Calculated properties

[r2SCAN ΔSCF on HSE06 geometries] GeO2/Ge(001), Ge atom (bonded to 4 O at 1.71 to 1.91 Å; 3.2 Å from the defect's centre; 3.2 Å into the amorphous GeO2 from the interface) at an O vacancy (charge 0; 4.9 Å into the amorphous GeO2 from the interface) in a stack (remark: atoms' shifts narrowly missed their lab check; one small model of the interface; atoms move off their sites; without the defect, a final state kept from drawing electrons into an empty level; a final state kept from drawing electrons into an empty level; not converged with the cell's size): Ge 2p CLS vs. the same atom with the defect absent = -0.04 eV
[r2SCAN ΔSCF on r2SCAN+rVV10 geometries] clean β-Si3N4(10-10) surface, C atom (in a molecule with no bond to the surface; bonded to 3 H and Ga; C-Ga 1.92 Å) of intact adsorbed GaMe3, coverage 0.76 per nm² (remark: not checked against measurements; partly dissociated, with a bond stretched by over 18%; at best metastable, as a reacted form is lower; less sure, as electrons probably drifted into a level that the hole pulls down; a charge-transfer final state, so the main line may lie higher): C 1s BE shift relative to C coordinated to 3 H and one Ga in trimethylgallium (TMG) vapor = 2.15 eV, ΔEFS for C 1s relative to C bonded to 3 H and Ga in gaseous GaMe3 = -1.41 eV
[HSE06 ΔSCF on r2SCAN+rVV10 geometries] amorphous Al2O3 with 7.2 OH per nm², surface O atom (bonded to H and Al, and to Hf of the adsorbate; donating an H bond to N; 0.5 Å below the adsorbate-free surface's top heavy atom) beside intact adsorbed Hf(NEt2)4, coverage 0.45 per nm² (remark: its lab check passed, but had no case like this; one small patch, and a learned potential made the glass; the surface is metastable, as it has a lower form; at best metastable, as a reacted form is lower): O 1s binding energy (referenced to the vacuum level of the adsorbate-free surface, calibrated to one measured line) = 535.86 eV, O 1s relative binding energy (substrate line set to zero) = -0.13 eV
[RPBE] alpha-Ti, Ti-vacancy-assisted migration of Ti-site Ta, path: the lowest for long-range travel (remark: a rival form or path lies close; the same calculation in PBEsol missed its lab check): migration volume (positive if pressure raises the barrier) = -2.5 Å^3, dE_m/dε for in-plane biaxial strain, (001) plane (ε > 0 in tension) = 26 meV/%, (∂Em/∂ε)_min over orientations, uniaxial stress along [100], tension positive = -9 meV/%, maximum strain derivative of the migration barrier over orientations, uniaxial stress along [100] (tensile strain positive) = 41 meV/%
[GGA-PBEsol] Al2Ti (space group Cmmm), antisite disorder, long-range order parameter 0.74, where 1 is ordered and 0 random, begun with parallel moments (remark: relaxed without spin): approximate percentage of the projected density of states at EF on Ti atoms = 90 %, approximate percentage of the projected density of states at EF on Al atoms = 10 %
[r2SCAN meta-GGA] near-interfacial silicon vacancy in a SiO2/Si0.75Ge0.25 heterostructure ((001) orientation, Si0.75Ge0.25 strained in plane to match silicon), 2.2 Å into the Si0.75Ge0.25 from interface 1, at a site bonded to 1 Ge + 3 Si (remark: one site in one model; includes a wider rearrangement of the stack; the carrier is trapped on other atoms nearby; its rebonding leaves an atom further out short of a bond; not converged with the cell's size; the same calculation in HSE06 missed its lab check): effective correlation energy U for defect charge q = 0 = 1.22 eV, effective correlation energy U for defect charge q = -1 = 0.18 eV
[LAK on r2SCAN geometries] non-crystalline In-Zn oxide of metal composition In:Zn = 5:1, In atom (bonded to 5 O; 3.92 Å from the defect) at interstitial H (charge -1; as a hydroxyl; nearest metals In at 2.5 Å, In at 2.5 Å, In at 2.6 Å, In at 2.9 Å and In at 2.9 Å) (remark: such values missed their lab check, which had only other elements; a learned potential made the glass; the structure isn't a minimum in HSE06; it may ionize in a larger cell; metals trap two of the electrons, and in HSE06 such forms are almost never as stable as charge +1; includes a lasting rearrangement of the glass): ¹¹⁵In quadrupolar coupling constant C_Q = 161 MHz
[HSE06 hybrid DFT] monoclinic HfO2, pair made of an O-site vacancy and a Si substitutional on Hf, on the O site with 3 Hf neighbours at a mean 2.08 Å, net spin 1 μB at charge +1 and 0 μB at charge 0, in a metastable form at charge +1 (remark: one charge is never the lowest (negative U); the host also self-traps holes; such energies were too low in their lab check): Eem^vert (h⁺ capture, initial q = 0) = 1.89 eV, vertical photoionisation energy for hole release from charge state +1 = 4.89 eV
[GGA-PBEsol] Sr-doped polar orthorhombic ZrO2 (Pca2₁) with Sr on 6.25% of cation sites and charge-compensating vacancies on 3.12% of O sites, (001) film at 0% biaxial strain, one quasi-random Zr30Sr2O62 cell, uniform polarization reversal with oxygen crossing the cation planes, through Pbcm (remark: the same calculation in r2SCAN+rVV10 missed its lab check; real films switch at far lower fields): Ec (intrinsic, max. path slope, forward) = 15.6 MV/cm, homogeneous-switching coercive field from the path's steepest slope, backward = 15.7 MV/cm
[transition-state theory on ωB97M-V//r2SCAN+rVV10] (01-12) GaF3 with one additional GaF3 unit, ligand transfer F* + SiCl4 → Cl* + SiFCl3, which hands Cl to the added Ga atom (originally bonded to 6 F), 2.01 nm² cell (remark: r2SCAN+rVV10 missed its lab check on barriers; the barrier may be largely the molecule's release from another site): log10 of the reaction rate per free site (s⁻¹) from the gas at 1 Torr and 150 °C = -0.2, log10 of the reaction rate per free site (s⁻¹) from the gas at 1 Torr and 250 °C = 0.1, log10 of the reaction rate per free site (s⁻¹) from the gas at 1 Torr and 350 °C = 0.3, log10 of the rate constant (s⁻¹) from the adsorbed state at 150 °C = 4.1, log10 of the rate constant (s⁻¹) from the adsorbed state at 250 °C = 5.7, log10 of the rate constant (s⁻¹) from the adsorbed state at 350 °C = 6.8
[r2SCAN+rVV10] O-deficient, Mg-doped monoclinic Hf0.75Zr0.25O2 (P21/c), 6.25% of cation sites holding Mg and 3.12% of O sites empty for charge neutrality, stress-free, one quasi-random Hf23Zr7Mg2O62 cell: crystallographic density = 8.739 g/cc, effective polar phonon frequency = 347 cm⁻¹
[RPBE//r2SCAN+rVV10] initially bare (100) surface of ZrN after replacing 9.5 N per nm² with 3 F each, 0.84 nm² cell (remark: a rebuilt layer, which a real surface needn't reach; its electronic state is in doubt): work function Φ = 5.03 eV, ΔΦ relative to the unmodified surface = 2.91 eV
[PBE0-D3(BJ)/SMD//B3LYP-D4] aqueous cleavage of the Si-O bond of Si-OH at a bridgehead of the cage Si(OSiH2O)3SiH (a cluster model of SiO2) by H3PO4, 3 further explicit waters, etchant at 1 mol/L, associative path (remark: this method missed its lab check; the change with temperature is unreliable): log10 k (Eyring, per bond, k in s⁻¹, 80 °C, 1 M etchant) = 1.5, log10 k (Eyring, per bond, k in s⁻¹, 160 °C, 1 M etchant) = 1.5
[LAK on r2SCAN geometries] non-crystalline Ga-Zn oxide of metal composition Ga:Zn = 1:1, O atom (neighbours Ga at 1.85 Å (which has 4 O), Ga at 1.86 Å (3 O), Zn at 1.91 Å (4 O); 2.82 Å from the defect) at an O vacancy holding one H (charge 0; as H on metal; the missing O was bonded to 1 Ga and 2 Zn; nearest metals Ga at 1.7 Å, Zn at 2.0 Å, Zn at 2.1 Å, Ga at 2.9 Å and Zn at 3.3 Å) (remark: a learned potential made the glass; it may ionize in a larger cell; this form is never the stable one in HSE06): s-like net spin within the atom's PAW radius = 0.010 electrons, p-orbital spin population in the atom's PAW sphere = 0.031 electrons
[HSE06 hybrid DFT] a Si vacancy near the interface of Si2N2O on Si(001), 7.8 Å into the Si from interface 1, at a site bonded to 4 Si (remark: one site in one model): spin-only total magnetic moment of the supercell, charge state +2 = 0.00 Bohr magnetons, d(Si–Si), shortest across the vacancy in the +2 charge state = 3.05 Å
[GGA-PBEsol] Mn substituting for Co at the coincidence interface of Si-terminated CoSi2(111) with N-terminated wurtzite AlN(000-1), one solute atom per 1.10 nm², matched at 9:13 surface cells, rotated by 13.9°, AlN strained by 0.7% and 0.7% (remark: the same calculation in r2SCAN missed its lab check; an idealized interface, with no sites tried inside the AlN; the conductor would break within itself first; includes a transfer of charge that parted faces wouldn't have): change in Griffith work of interfacial separation per solute atom (Rice-Wang, negative if embrittling), solute on the AlN fracture surface = -0.59 eV
[r2SCAN+rVV10] amorphous Si2N2O, reaction Si-N + CH3OH → Si-OCH3 + H-N of one molecule with one Si-N bond, at one 1.72 Å bond picked for a low transition state, with the attacked Si bonded to 1 O and 3 N, and the leaving N to 3 Si at angles of 87° and 122° to the bond (remark: barely checked against measurements; a learned potential made the glass; probably about 0.2 eV too low, to judge by coupled cluster on molecules; the attacked bond doesn't fully break): ETS (vs. free gas + empty glass) = 0.90 eV, barrier to reaction from the molecule's energetically most favourable state beside the bond = 1.05 eV
[GGA-PBEsol] sigma-5 (210)[001] symmetric tilt grain boundary in fcc Cu with Re impurity, one solute atom per 0.86 nm² (remark: the same calculation in r2SCAN missed its lab check): ΔE_seg for the most stable segregation site, bulk Cu substitutional reference (negative = attractive) = -0.17 eV
[binary-encounter-Bethe (BEB) theory on G0W0 levels//ωB97X-D3(BJ)] gaseous Mo(C6H6)(CO), name: (benzene)(carbonyl)molybdenum (remark: not checked against measurements): σ_ion (total, electron impact, 50 eV) = 24.9 Å², σ_ion (total, electron impact, 70 eV) = 25.9 Å², σ_ion (total, electron impact, 100 eV) = 24.9 Å², σ_ion (total, electron impact, 200 eV) = 19.6 Å², σ_ion (total, electron impact, 500 eV) = 11.4 Å², σ_ion (total, electron impact, 1000 eV) = 6.92 Å²
[PBE0-D3(BJ)//ωB97X-D3(BJ)] reaction of Zr(OH)F3 with H2O to form Zr(OH)2F2 and HF in the gas phase (remark: the same calculation in ωB97M-V missed its lab check on transition metals' reaction enthalpies): reaction enthalpy ΔHr (298 K) = 46.5 kJ mol⁻¹
[r2SCAN ΔSCF on r2SCAN+rVV10 geometries] bare CoSi2(111), ending in a Si-Co-Si trilayer, C atom (bonded to 3 H and N; one of 8 alike) of intact adsorbed Hf(NMe2)4, coverage 0.91 per nm² (remark: not checked against measurements): core-level C 1s binding-energy shift (relative to C bonded to 3 H and N in gaseous Hf(NMe2)4, a mean over 8 such atoms, after adding the adsorbate-free surface's work function) = -0.21 eV, initial-state part of the C 1s shift (relative to C bonded to 3 H and N in gaseous Hf(NMe2)4, a mean over 8 such atoms, after adding the adsorbate-free surface's work function) = 1.90 eV, final-state (screening) part of the C 1s shift (relative to C bonded to 3 H and N in gaseous Hf(NMe2)4, a mean over 8 such atoms, after adding the adsorbate-free surface's work function) = -2.11 eV
[PBE0-D3(BJ) on r2SCAN+rVV10 geometries] amorphous carbon-doped silicon oxide (SiCOH) with a methyl/Si molar ratio of unity (represented by Si22C22O33H66), reaction Si-O + H2S → Si-SH + H-O of one molecule with one Si-O bond, at one 1.63 Å bond picked as typical, with the attacked Si bonded to 3 O and 1 C, and the leaving O to 2 Si at an angle of 133° to the bond (remark: not checked against measurements; the glass is a bond-switching model): energy of the pre-reaction complex relative to the gas-phase molecule and the bare glass = -0.02 eV
[HSE06 on r2SCAN geometries] non-crystalline In-Ga oxide of metal composition In:Ga = 2:1, O atom (bonded to 2 In and 2 Ga at 1.89 to 2.49 Å), defect-free, quenched sample 6 (remark: such values missed their lab check; a learned potential made the glass): ¹⁷O quadrupolar coupling constant C_Q = 3.51 MHz
[r2SCAN meta-GGA] non-crystalline In-Zn oxide of metal composition In:Zn = 1:5, Zn atom (bonded to 5 O at 1.98 to 2.23 Å), defect-free, quenched sample 5 (remark: such values missed their lab check; a learned potential made the glass): ⁶⁷Zn quadrupolar coupling constant C_Q = 13.5 MHz, EFG asymmetry parameter η = 0.26